Calculated properties

| compound | symmetry | functional | remark | mixing energy relative to YScTa2O8 and YScNb2O8 in the P2 structure [meV atom⁻¹] |
|---|---|---|---|---|
| YScTaNbO8 | #3 | AM05 | doubtful: it includes the strain energy of another functional's geometry | 0.018 |